First-principles data

| formula | symmetry | case | method | remark | result | measured |
|---|---|---|---|---|---|---|
| Ba3GaO5 | #140 | F_O defect (14-fold site), 1 in 20 | HSEsol | - | mean density of states in a window of roughly ±0.4 eV centred on EF 0.729 states/eV per atom | - |
| HfCoSi | Pnma | (010) surface, 5.7 Å film | PET-OMat-S (machine-learned potential) | - | E_surf 2.31 J/m² | - |
| TaRhAl2 | P4/mmm | (110) surface, 8.3 Å film | r2SCAN+SOC | - | WF 4.43 eV | - |
| CdBiS2Cl | C2/m | (010) surface, 7.9 Å film | DFT (PBEsol) | - | electron affinity 4.21 eV | - |
| Zr2CuTe4 | I41/amd | - | r2SCAN+SOC | - | mean density of states in a window of roughly ±0.4 eV centred on EF 0.474 states/eV per atom | - |
| TiTaNbRu3 | #99 | (110) facet, 4.3 Å film | vdW-DF2 | - | computed bandgap energy 0.00 eV | - |
| TaO | Pm-3m | (110) surface, 9.9 Å film | DFT (r2SCAN) | - | E_surf 2.94 J/m² | - |
| Nb4VC5 | #12 | S_C defect (next to 4 Nb and 2 V), 1 in 15 | optB88-vdW | doubtful: it includes the strain energy of another functional's geometry | energy of substitution -0.25 eV | - |
| SrZnSb2 | #139 | neutral Zn_Sb defect (8-fold site), 40-atom cell, from the pure elements | hybrid DFT (HSE06) | doubtful: it includes the strain energy of another functional's geometry | defect formation enthalpy ΔHf 0.59 eV | - |
| SrVO3 | #11 | (010) facet, 4.0 Å film | DFT-LDA | doubtful: it includes the strain energy of another functional's geometry | E_surf 0.80 J/m² | - |
| Mn3Ga4 | R-3m | (0001) surface, 6.5 Å film | DFT (PBEsol) | - | WF 4.69 eV | - |
| InSb2Se3 | #164 | neutral Va_Sb defect (3-fold site), 48-atom cell | MS1 | doubtful | total spin magnetic moment of the cell 1 μ_B | - |
| Sc4HfN4 | #166 | neutral Va_N defect (next to 3 Hf and 3 Sc), 36-atom cell | DFT (r2SCAN) | - | average outward breathing displacement of the defect's nearest neighbours 0.055 angstrom; maximum change in position of a host atom 0.061 angstrom | - |
| Ti2Ni2Sn | #136 | (100) facet, 10.1 Å film | GAM | - | WF 3.67 eV | - |
| Ag6TeO6 | #148 | - | hybrid DFT (HSE06) | - | computed widest DOS gap near the Fermi level EF 1.206 eV; computed HOMO-LUMO energy gap ΔEHL 1.206 eV | - |
| TaIr2Cu | #139 | Pd_Ir defect, 1 in 16 | DFT (r2SCAN) | - | unit-cell edge length a 4.016 angstrom; unit cell dimension c 7.173 angstrom; avg. dopant–NN distance (12 neighbors) 2.749 angstrom; ΔV/V (per-atom volumes) 0.073 % | - |
| α-GeS | - | Sn_Ge defect, 1 in 16 | HISS | - | computed widest DOS gap near the Fermi level EF 1.955 eV; computed HOMO-LUMO energy gap ΔEHL 1.955 eV | undoped GeS (Pnma): band gap = 1.6 eV |
| ordered Mg0.2Zn0.8Rh | #123 | (110) facet, 6.4 Å film | HISS | doubtful: it includes the strain energy of another functional's geometry | E_surf 1.90 J/m² | - |
| YCo2SiP | #107 | C_P defect, 1 in 5 | hybrid DFT (HSE06) | doubtful: the cells may be in different spin or electronic states, so their differences needn't come from the stated change | mean density of states in a window of roughly ±0.4 eV centred on EF 0.227 states/eV per atom; near-EF spin polarization 7.03 %; total spin magnetic moment of the cell 12.73 μ_B; maximum spin magnetic moment on a single atom 1.468 μ_B | - |
| ordered Ga0.75Al0.25As | #4 | neutral Ga_i defect, 64-atom cell, from the pure elements | DFT (r2SCAN) | doubtful | defect formation enthalpy ΔHf 2.53 eV | - |
| Na3TeF | Pm-3m | - | DFT-LDA | - | aggregate compressional wave velocity VP 4.337 km/s; aggregate shear-wave velocity VS 2.572 km/s; Debye temperature (elastic) 317.7 K | - |
| CaYPd6 | #123 | neutral Va_Pd defect (next to 2 Ca, 8 Pd and 2 Y), 32-atom cell, from the pure elements | SCAN+rVV10 | doubtful: it includes the strain energy of another functional's geometry | defect formation enthalpy ΔHf 1.37 eV | - |
| MgNi2Al | P4/mmm | (110) surface, 8.1 Å film | DFT-LDA | - | WF 4.48 eV | - |
| Nb5W3 | P4/mmm | - | rev-vdW-DF2 | - | mean density of states in a window of roughly ±0.2 eV centred on EF 0.809 states/eV per atom | - |
| RuWO5 | Amm2 | (110) surface, 5.4 Å film | DFT (PBEsol) | - | E_surf 0.61 J/m² | - |
| RbCl2 | #139 | (100) facet, 9.0 Å film | DFT-LDA | - | computed minimum direct band gap 2.267 eV | - |
| In2Al3GaP4As2 | C2 | - | hybrid DFT (HSE06) | - | formation energy per atom -0.52 eV/atom | - |
| Zr3Pd2In | P4/mmm | - | DFT (PBEsol) | - | mean density of states in a window of roughly ±0.4 eV centred on EF 0.912 states/eV per atom | - |
| ordered In0.4Ga0.6P | #119 | neutral Va_P defect (next to 4 Ga), 30-atom cell, from the pure elements | DFT (r2SCAN) | - | defect formation enthalpy ΔHf 4.02 eV | - |
| LaAlO3 | #15 | - | DFT (r2SCAN) | - | minimum distance between any two atoms 1.738 angstrom | - |
| Nb5Se4 | #87 | (101) facet, 12.9 Å film | DFT (r2SCAN) | - | WF 3.78 eV | - |
| Ti3Mo5 | #12 | (010) facet, 11.2 Å film | r2SCAN+D3(BJ)-ATM | - | computed bandgap energy 0.00 eV | - |